Calculated properties

HSE06 predicts that Au1 Cs1 Te3 U1 [No. 63] has a magnetization M of 0.33 μB per atom.
PBEsol predicts that a (100)-oriented surface of As2 Mn1 Pd1 Sr1 [No. 119] (4.2-Å-thick slab) has a magnetization M of 0.60 μB per atom.
HSE06 predicts that a (100)-oriented surface of Cu4 Ni4 Pd1 [No. 139] (7.6-Å-thick slab) has a magnetization M of 0.36 μB per atom.
PBEsol gives a (110)-oriented surface of Cu2 Hf1 Sc3 [No. 99] (6.7-Å-thick slab) a magnetization M of 0.00 μB per atom.
PBEsol predicts that V2CoNi5 [I4/mmm] has a magnetization M of 0.12 μB per atom.
r2SCAN gives a (001) film of PtCu2 (about 11 Å thick, with Ni for the outermost Cu) a magnetization M of 0.21 μB per atom.
PBEsol gives K1 O6 Pb2 Ru1 [No. 14] a magnetization M of 0.10 μB per atom.
r2SCAN gives Ca2 Co1 Ni1 O2 [No. 121] a magnetization M of 0.17 μB per atom.
rMS-RPBEl predicts that Ce1 Co2 Ge2 [No. 139] has a magnetization M of 0.21 μB per atom.
HSE06 gives HfNbVMoO6 [R3] (remark: doubtful: the cells may be in different spin or electronic states, so their differences needn't come from the stated change) a magnetization M of 0.40 μB per atom.
r2SCAN+D3(BJ) gives a free-standing 2D crystal of Se6 Ti2 V1 [No. 12] (thickness of 2 layers) a magnetization M of 0.15 μB per atom.
HSE06 predicts that Co1 Mn2 O6 [No. 12] (remark: not the ground state) has a magnetization M of 0.78 μB per atom.
PBEsol predicts that Cl6 Li1 Ti1 Tl2 [No. 148] has a magnetization M of 0.10 μB per atom.
HSE06 gives the (11-20) surface of SrCrF6 [R-3m] (3.6 Å film) a magnetization M of 0.25 μB per atom.
r2SCAN predicts that a (100)-oriented surface of Mn2 Ti1 V6 [No. 12] (4.4-Å-thick slab) (remark: doubtful) has a magnetization M of 1.46 μB per atom.
PBEsol predicts that a (110)-oriented surface of Co1 Ni2 Pd1 [No. 123] (7.3-Å-thick slab) has a magnetization M of 0.89 μB per atom.
r2SCAN gives a (001)-oriented surface of Rb1 Se2 Ti1 [No. 15] (5.5-Å-thick slab) a magnetization M of 0.25 μB per atom.
PBEsol gives a (0001)-oriented surface of Co1 Cu2 Ni3 [No. 164] (6.1-Å-thick slab) (remark: doubtful) a magnetization M of 0.56 μB per atom.
optPBE-vdW predicts that Cs2K2NiO4 [Cm] has a magnetization M of 0.22 μB per atom.
HSE06 predicts that a (010) film of PbS2 (about 10 Å thick, with Mn for the outermost Pb) has a magnetization M of 1.11 μB per atom.
LDA gives a (010)-oriented surface of Al4 Co1 Cu2 [No. 8] (4.1-Å-thick slab) a magnetization M of 0.13 μB per atom.
PBEsol predicts that a (0001)-oriented surface of Co2 Ni1 Ta1 [No. 166] (12.3-Å-thick slab) has a magnetization M of 0.27 μB per atom.
GAM predicts that a (100) film of WRh2Co (about 8 Å thick ({0001} on the underlying hexagonal axes), with Ir for the outermost Co) has a magnetization M of 0.23 μB per atom.
HISS gives Co3 Fe2 Ni3 [No. 2] a magnetization M of 1.78 μB per atom.